Task: estimate the DFT (r2SCAN) result for zinc-blende SbTl.
Answer: density ρ 7.21 g/cm^3, E$_{coh}$ 2.23 eV per atom and electronic DOS g(E$_F$) 0.07 per eV per atom

Task: estimate the DFT (r2SCAN) result for Bi$_4$O$_7$ (space group P2$_1$, #4).
Answer: density ρ 9.09 g/cm^3 and E$_{coh}$ 3.81 eV per atom

Q: What does DFT (r2SCAN) give for CV (space group P6$_3$/mmc, #194)?
A: The density ρ is 5.88 g/cm^3, the ΔE vs. competing phases is 110 meV/atom, the E$_{coh}$ is 6.64 eV per atom and the electronic DOS g(E$_F$) is 0.58 per eV per atom.
When CV (NaCl type, Fm-3m) is measured, the cohesive energy is 7.315 eV per atom. When CV (face-centred cubic, Fm-3m) is measured, the density is 5.77 g/cm³.

Task: estimate the DFT (r2SCAN) result for Cs$_2$Te$_3$ (space group Cmc2$_1$, #36).
Answer: density ρ 4.58 g/cm^3, ΔE vs. competing phases -25 meV/atom and E$_{coh}$ 2.56 eV per atom

Q: What does DFT (r2SCAN) give for anatase TiO2 (space group I41/amd)?
A: The density ρ is 3.88 g/cm^3 and the E$_{coh}$ is 6.78 eV per atom.
In experiments on it, the density is 3.893 g/cm³ (anatase, 298 K, X-ray diffraction) and the cohesive energy is 6.5625 eV per atom (anatase, 0 K).

Q: What does PBE0 give for Ca4Zr3Nb2F30 (space group C2/m)?
A: The density ρ is 2.55 g/cm^3 and the ΔE vs. competing phases is 15 meV/atom.

Q: What does DFT-PBE give for B2 PtAl (space group Pm-3m)?
A: The density ρ is 12.49 g/cm^3, the ΔE vs. competing phases is 115 meV/atom, the E$_{coh}$ is 5.41 eV per atom and the electronic DOS g(E$_F$) is 0.33 per eV per atom.
Experiment gives PtAl (P213) a density of 12.8 g/cm³ (X-ray).

Task: estimate the DFT-PBE result for LaNO$_2$Ti (space group P2$_1$2$_1$2$_1$, #19).
Answer: density ρ 6.14 g/cm^3, ΔE vs. competing phases 42 meV/atom and E$_{coh}$ 6.90 eV per atom